* a single Cu adatom at a B step (with a triangular microfacet), with Ru in every second site of its edge, of Cu(111): transition-state theory on r2SCAN+rVV10 with PBEsol's prefactor (remark: this method missed its lab check on barriers; the added element's arrangement is assumed; the prefactor is assumed, and may be tenfold off; only a scale, as the barrier is under 3 kT) step-edge exchange rate per path for adatom descent at 25 °C 1.4e+12 s⁻¹, step-edge exchange rate per path for adatom descent at 100 °C 1.5e+12 s⁻¹, step-edge exchange rate per path for adatom descent at 250 °C 1.6e+12 s⁻¹, step-edge exchange rate per path for adatom descent at 400 °C 1.6e+12 s⁻¹
* single adatom of Ru at a step of type A (square microfacet) on Ru(0001), its edge row having Cu in every third site: transition-state theory on PBEsol (remark: the same calculation in r2SCAN+rVV10 missed its lab check on barriers; the added element's arrangement is assumed; the prefactor is assumed, and may be tenfold off) step-edge exchange rate per path for adatom descent at 25 °C 7300 s⁻¹, step-edge exchange rate per path for adatom descent at 100 °C 400000 s⁻¹, step-edge exchange rate per path for adatom descent at 250 °C 3.9e+07 s⁻¹, step-edge exchange rate per path for adatom descent at 400 °C 4.9e+08 s⁻¹
* isolated Ir adatom at an Mn-alloyed B-type step edge on Ir(111) (Mn in alternate edge sites): transition-state theory on PBEsol (remark: the same calculation in r2SCAN+rVV10 missed its lab check on barriers; the adatom is metastable, as it's lower once it enters or rearranges the surface; the added element's arrangement is assumed; the prefactor is assumed, and may be tenfold off) step-edge exchange rate per path for adatom descent at 25 °C 1.3e+09 s⁻¹, step-edge exchange rate per path for adatom descent at 100 °C 5.8e+09 s⁻¹, step-edge exchange rate per path for adatom descent at 250 °C 3.3e+10 s⁻¹, step-edge exchange rate per path for adatom descent at 400 °C 8.7e+10 s⁻¹
* single Rh adatom at an Ti-substituted A-type step of Rh(111), with every second edge atom replaced by Ti: transition-state theory on RPBE with PBEsol's prefactor (remark: the same calculation in r2SCAN+rVV10 missed its lab check on barriers; the added element's arrangement is assumed; the prefactor is assumed, and may be tenfold off; only a scale, as the barrier is under 3 kT) step-edge exchange rate per path for adatom descent at 250 °C 1.3e+11 s⁻¹, step-edge exchange rate per path for adatom descent at 400 °C 2.4e+11 s⁻¹
* adsorbed Cu monomer at a type-B step (triangular microfacet) on Pt(111): transition-state theory on RPBE with PBEsol's prefactor (remark: the same calculation in r2SCAN+rVV10 missed its lab check on barriers; the program warned about an electronic state; the prefactor is assumed, and may be tenfold off) step-edge exchange rate per path for adatom descent at 25 °C 0.054 s⁻¹, step-edge exchange rate per path for adatom descent at 100 °C 30 s⁻¹, step-edge exchange rate per path for adatom descent at 250 °C 40000 s⁻¹, step-edge exchange rate per path for adatom descent at 400 °C 2.2e+06 s⁻¹
* a single Mo adatom at an A step (with a square microfacet) of Co(0001): transition-state theory on r2SCAN+rVV10 with RPBE's prefactor (remark: this method missed its lab check on barriers; functionals disagree on its spin; the prefactor is assumed, and may be tenfold off) step-edge exchange rate per path for adatom descent at 25 °C 2e+10 s⁻¹, step-edge exchange rate per path for adatom descent at 100 °C 5.5e+10 s⁻¹
* isolated aluminum adatom at a B step on Al(111): transition-state theory on RPBE with r2SCAN+rVV10's prefactor (remark: the same calculation in r2SCAN+rVV10 missed its lab check on barriers; the prefactor is assumed, and may be tenfold off; only a scale, as the barrier is under 3 kT) step-edge exchange rate per path for adatom descent at 25 °C 3.7e+11 s⁻¹, step-edge exchange rate per path for adatom descent at 100 °C 5.9e+11 s⁻¹, step-edge exchange rate per path for adatom descent at 250 °C 9.9e+11 s⁻¹, step-edge exchange rate per path for adatom descent at 400 °C 1.3e+12 s⁻¹
* single Mo adatom at a close-packed Mo(110) step with In occupying half of the edge sites in alternation: transition-state theory on PBEsol with r2SCAN+rVV10's prefactor (remark: the same calculation in r2SCAN+rVV10 missed its lab check on barriers; the adatom is metastable, as it's lower once it enters or rearranges the surface; the added element's arrangement is assumed; the prefactor is assumed, and may be tenfold off) step-edge exchange rate per path for adatom descent at 25 °C 42 s⁻¹, step-edge exchange rate per path for adatom descent at 100 °C 5800 s⁻¹, step-edge exchange rate per path for adatom descent at 250 °C 1.6e+06 s⁻¹, step-edge exchange rate per path for adatom descent at 400 °C 3.6e+07 s⁻¹
* single adatom of Ru at a step of type A (square microfacet) on Ag(111): transition-state theory on r2SCAN+rVV10 (remark: this method missed its lab check on barriers; the adatom is metastable, as it's lower once it enters or rearranges the surface; the prefactor is assumed, and may be tenfold off; only a scale, as the barrier is under 3 kT) step-edge exchange rate per path for adatom descent at 250 °C 5.3e+10 s⁻¹, step-edge exchange rate per path for adatom descent at 400 °C 1e+11 s⁻¹
* single adatom of Au at a step of type A (square microfacet) on Ni(111): transition-state theory on RPBE (remark: the same calculation in r2SCAN+rVV10 missed its lab check on barriers; the prefactor is assumed, and may be tenfold off) step-edge exchange rate per path for adatom descent at 25 °C 93 s⁻¹, step-edge exchange rate per path for adatom descent at 100 °C 9600 s⁻¹, step-edge exchange rate per path for adatom descent at 250 °C 1.9e+06 s⁻¹, step-edge exchange rate per path for adatom descent at 400 °C 3.6e+07 s⁻¹